Computed values

rev-vdW-DF2 run on hydroxylated α-cristobalite SiO2(101) (single silanols, 4.9 OH/nm²), band of the O-C stretch of CH3 bonded to O (the 2nd highest in wavenumber of 3 such; one mode per cell) at the reacting site before the step O-Hf(OMe)3* + H2S → O-Hf(OMe)2(SH)* + MeOH (earlier: Hf(OMe)4 monomer binds at O-H and loses OMe as MeOH), 1.6 nm² cell (remark: not checked against measurements) finished: I_IR per cell (E ⊥ surface) = 31 km/mol